amorphous phase of In-Ga-Zn-O with 2:1:3 cation stoichiometry, O atom (of those within 4 Å) whose 1s level changes most at interstitial H (charge -1) | HSE06 on r2SCAN geometries (remark: such values missed their lab check; a learned potential made the glass; some sites aren't minima in HSE06; some sites include a lasting rearrangement of the glass; most sites probably have a lower form) | site-averaged magnitude of C_Q for ¹⁷O coordinated to 2 In and 1 Zn (3 sites) 4.00 MHz | mean abs(C_Q) of ¹⁷O over 3 sites coordinated by 1 In, 1 Ga and 1 Zn 4.83 MHz | mean abs(C_Q) of ¹⁷O over 3 sites coordinated by 1 In, 1 Ga and 2 Zn 3.41 MHz | site-averaged magnitude of C_Q for ¹⁷O coordinated to 1 In and 3 Zn (3 sites) 1.71 MHz
indium zinc oxide (amorphous, 1 In per 5 Zn), O atom (of those within 4 Å) whose 1s level changes most at an O vacancy holding one H (charge +1) | LAK on r2SCAN geometries (remark: such values missed their lab check; a learned potential made the glass; some sites include a lasting rearrangement of the glass) | site-averaged magnitude of C_Q for ¹⁷O (19 sites) 2.66 MHz | 19-site minimum of the magnitude of C_Q = eQV_zz/h for O-17 1.13 MHz | largest absolute ¹⁷O NQCC (C_Q) of 19 oxygen sites 5.19 MHz | 1σ spread in the magnitude of C_Q(¹⁷O) across 19 sites 1.25 MHz | site-averaged magnitude of C_Q for ¹⁷O coordinated to 2 In and 2 Zn (4 sites) 2.31 MHz | site-averaged magnitude of C_Q for ¹⁷O coordinated to 1 In and 3 Zn (5 sites) 2.55 MHz